Simulation summary

compound, space group, system, method, remark, result
ordered In0.75Ga0.25N, No. 8, -, MACE-MPA-0 (machine-learned potential), -, lowest optical phonon at the zone centre (negative if imaginary) 91.57 cm⁻¹
Al7SrCsGe, No. 99, -, PET-OMat-S (machine-learned potential), -, lowest optical phonon at the zone centre (negative if imaginary) 35.70 cm⁻¹
Al3TiCo4, No. 229, -, PET-OMat-S (machine-learned potential), -, lowest optical phonon at the zone centre (negative if imaginary) 171.8 cm⁻¹
Au4NF, No. 215, under 10 GPa, PW91, -, lowest optical phonon at the zone centre (negative if imaginary) 35.57 cm⁻¹
PdZnAl6, Pmmm, -, DFT-PBE, -, lowest optical phonon at the zone centre (negative if imaginary) -131.7 cm⁻¹
ZnPbSeTe, No. 69, -, revPBE, -, lowest optical phonon at the zone centre (negative if imaginary) -60.16 cm⁻¹
MgZr2O5, Cmcm, -, SevenNet-0+D3(BJ) (machine-learned potential), -, lowest optical phonon at the zone centre (negative if imaginary) 81.98 cm⁻¹
NbTiBa2O6, No. 225, -, DFT-PBE, -, lowest optical phonon at the zone centre (negative if imaginary) 120.8 cm⁻¹
PbH2, No. 136, under 16 GPa, PET-MAD-S 1.6 (machine-learned potential), doubtful: it relaxed to a cell whose proportions differ from the given one's by over 8%, lowest optical phonon at the zone centre (negative if imaginary) -502.0 cm⁻¹
CrW2S6O3, No. 65, -, PET-OMat-S (machine-learned potential), doubtful: it relaxed to a cell whose proportions differ from the given one's by over 8%, lowest optical phonon at the zone centre (negative if imaginary) -52.08 cm⁻¹
CdZnTe2, P3m1, -0.75% biaxial strain in the (0001) plane, PBEsol+D3, -, lowest optical phonon at the zone centre (negative if imaginary) 19.58 cm⁻¹
NbMoVO6, No. 8, -, PET-OMat-S (machine-learned potential), -, lowest optical phonon at the zone centre (negative if imaginary) -228.4 cm⁻¹
Ga3YTe4, No. 97, -, SevenNet-0 (machine-learned potential), -, lowest optical phonon at the zone centre (negative if imaginary) -48.72 cm⁻¹
ZrN, No. 194, uniaxial strain ε = +1% along [0001], DFT-PBEsol, -, lowest optical phonon at the zone centre (negative if imaginary) 176.4 cm⁻¹
GeSO3, No. 11, -, DFT-PBEsol, -, lowest optical phonon at the zone centre (negative if imaginary) 79.67 cm⁻¹; mean electronic relative permittivity 3.772; long-wavelength refractive index (mean over directions) 1.942
δ-SnAu, No. 194, -, DFT-PBEsol, -, lowest optical phonon at the zone centre (negative if imaginary) 53.34 cm⁻¹